Calculated properties

At the r2SCAN level, Ni2Dy5Sb [I4/mcm, #140] shows a high-energy cut-off of the phonon spectrum of 20 meV.

At the r²SCAN with spin–orbit coupling level, mobile holes (h⁺) in Al2Mg2Te2S3 [P-3m1, #164] shows a Seebeck coefficient at 300 K and a carrier concentration of 1e+18 cm⁻³ of 415 μV K⁻¹, a Seebeck coefficient at 300 K and a carrier concentration of 1e+19 cm⁻³ of 221 μV K⁻¹, a Seebeck coefficient at 300 K and a carrier concentration of 1e+20 cm⁻³ of 77 μV K⁻¹ and a Seebeck coefficient at 300 K and a carrier concentration of 1e+21 cm⁻³ of 18 μV K⁻¹.

According to r²SCAN with spin–orbit coupling, Ca2As [I4/mmm, #139] (remark: The undoped crystal's own electrons and holes change the coefficient by 10 μV/K or more up to 10²¹ per cm³ at 300 K, up to 10²¹ at 600 K and up to 10²¹ at 900 K, and the second set's often at heavier doping and lower temperature too. Those values, of which some even have their sign reversed, hang on the overlap, and on giving electrons and holes the same relaxation time. r2SCAN can close a real gap. HSE06 gives these bands a gap of 0.39 eV) has a 300 K conductivity-to-relaxation-time ratio (undoped) of 7.2 ×10¹⁸ per Ω m s, a 600 K conductivity-to-relaxation-time ratio (undoped) of 11 ×10¹⁸ per Ω m s and a 900 K conductivity-to-relaxation-time ratio (undoped) of 15 ×10¹⁸ per Ω m s.

At the PBEsol+U level, RuCa2O4 [Pbca, #61] shows an electronic dielectric constant of 6.08, an ionic permittivity of 8.86, a RI of 2.47, a birefringence of 0.246, a normal-incidence reflectance below the band gap of 0.179 and an electronic polarisability of 13.2 Å³ per formula unit.